DFT results

Task: estimate the GGA-PBEsol result for Ba2AsPBr2 (space group Pc) (4 + 4 superlattice).
Answer: average distance from As to its 2 nearest neighbors 2.742 Å and average distance from P to its 2 nearest neighbors 2.702 Å